Simulation summary

Within optB88-vdW, a 2D slab of W3Se4S2 (remark: doubtful: the cell and its end members may not have kept one structure) is found to have an energy of mixing from WS2 and WSe2 as such sheets of -2.598 meV/atom.
A 2D slab of W3SeS5 was studied in DFT (PBEsol) (remark: doubtful: the cell and its end members may not have kept one structure), where its energy of mixing from WS2 and WSe2 as such sheets equals -0.216 meV/atom.
A 2D slab of W3Se5S was studied in Stillinger-Weber (force field) (remark: doubtful: the cell and its end members may not have kept one structure), where its energy of mixing from WS2 and WSe2 as such sheets equals 4.841 meV/atom.